Calculated properties

- am-InGaZnO4, Ga atom (neighbours O at 1.88, 1.90, 1.95 and 2.01 Å; H at 1.67 Å; nearest metal In at 2.95 Å; 1.67 Å from the defect) at an O vacancy holding two H (charge 0; as two H on metals; the missing O was bonded to 2 In, 1 Ga and 1 Zn; nearest metals Ga at 2.1 Å, In at 2.2 Å, Zn at 2.3 Å, In at 2.5 Å and Zn at 3.2 Å): LAK ΔSCF on r2SCAN geometries (remark: not checked against measurements; a learned potential made the glass) core-level Ga 2p binding-energy shift (relative to its element's mean in the defect-free film) 0.09 eV
- am-Ga2O3, Ga atom (with a share of the trapped electrons; neighbours O at 1.88, 1.97 and 1.99 Å; nearest metal Ga at 2.67 Å; 1.55 Å from the defect) at an O vacancy (charge 0; the missing O was bonded to 3 Ga; nearest metals Ga at 1.5 Å, Ga at 1.6 Å, Ga at 2.2 Å, Ga at 3.4 Å and Ga at 3.5 Å): LAK ΔSCF on r2SCAN geometries (remark: not checked against measurements; a learned potential made the glass) core-level Ga 2p binding-energy shift (relative to its element's mean in the defect-free film) -0.65 eV